Computed values

Formula; Case; Theory; Remark; Initial-state part of the Hf 4f shift (relative to Hf on La's site at charge +1) [eV]
hexagonal La₂O₃; oxygen vacancy neighboring hafnium incorporated on the lanthanum sublattice, charge +1, on the O site with 6 La at 2.73 Å, atom: Hf with 5 O at 2.04 to 2.20 Å, part of the defect; r2SCAN ΔSCF; "such values missed their lab check, which had only other elements; the frozen core may make Hf's shifts 10 to 20% too large"; 0.00